Computed values

When a defect pair of phosphorus at the carbon position and vanadium at the silicon position in 4H-SiC (P63mc, #186) (4H polytype, charge +1, spin 1/2, on the quasi-cubic site of C and the quasi-cubic site of Si, about Cs symmetry, nucleus: Si with 3 C at 1.86 to 1.87 Å and 1 P at 2.17 Å, 3.76 Å from the atom with the most spin, mean of 2 alike) is calculated with DD-PBE0 on HSE06 geometries, the integrated spin magnetization in the atom's Voronoi volume is 0.006 electrons.